Simulation summary

rev-vdW-DF2 predicts that CH3C(CH2)NCHC* on Si-terminated NiSi2(111) has a minimum bond length from adsorbed-species carbon to surface silicon of 1.82 Å, a minimum bond length from adsorbed-species carbon to surface nickel of 1.99 Å, a minimum bond length from adsorbed-species nitrogen to surface silicon of 1.94 Å, a r_max(C–C), adsorbate-internal bonds of 1.50 Å and a length of the longest C-N bond within the adsorbed species of 1.45 Å. r2SCAN+rVV10 gives CH3/C54-TiSi2(001), clean surface (associative (non-dissociative) adsorption at 0.64 nm⁻²) (remark: the thin slab distorts; the surface is metastable, as it has a lower form) a min. d(C–Si), adsorbate C to surface Si of 1.95 Å and a maximum adsorption-induced C–H bond length change of 0.038 Å.